First-principles data

Calculations on the (110) surface of TiVSi4 [F222] (4.1 Å film) with PBE yield a WF of 3.95 eV.
Calculations on BaCaCu$_4$O$_4$ [I$\bar{4}$m2] with r2SCAN (remark: doubtful) yield an electron effective mass m* of 0.45 m₀.
Calculations on In substituting for W in a sheet of WSeTe (1 in 12) with WC (remark: doubtful) yield a net μ$_{spin}$ per cell of 0.998 Bohr magnetons.
Calculations on a neutral missing Se atom in a sheet of TiSSe (supercell size: 36 atoms) with PBE (remark: doubtful) yield a WF of 5.41 eV.
Calculations on NaLiAg$_8$Cl$_{10}$ [P$\bar{1}$] with PBE yield a theoretical band-gap energy of 1.39 eV.
With SCAN, we obtain for Si substituting for Ga in ScGa$_2$AlN$_4$ [P$\bar{4}$2m] (1 of 8 replaced) (remark: doubtful: it includes the strain energy of another functional's geometry) an energy of substitution of 0.13 eV.
With rSCAN, we obtain for a neutral Ti vacancy in Y2Ti2GeSi [P4mm] (24-atom cell, from the pure elements) (remark: doubtful: it includes the strain energy of another functional's geometry) an energy of formation of 2.33 eV.
Calculations on Ba$_3$Al$_2$Si$_2$ [Immm] with PBE+D3(BJ) yield a density of states within about 0.2 eV of the Fermi energy of 0.516 states/eV per atom.
Calculations on a (0001)-oriented hexagonal gadolinium trichloride surface (film 6.1 angstroms in thickness) with revPBE yield a net spin moment of 1.75 Bohr magnetons per atom.
With PBEsol, we obtain for thorium orthogermanate [I4$_1$/amd] a bulk modulus of 166 GPa. Experimentally, ThGeO4 (I41/amd) has a bulk modulus of 186 GPa (zircon).
With HSE06, we obtain for S substituting for Se (site 4 of 4) in ordered Hf$_{0.5}$Zr$_{0.5}$Se$_2$ [P$\bar{3}$m1] (1 of 24 replaced) a theoretical maximum gap around the Fermi energy of 0.746 eV and a theoretical ε(lowest unoccupied) − ε(highest occupied) of 0.746 eV.
Calculations on MoCo$_2$B$_4$ [Immm] with PBEsol yield a formation energy from the elements of -0.47 eV atom⁻¹.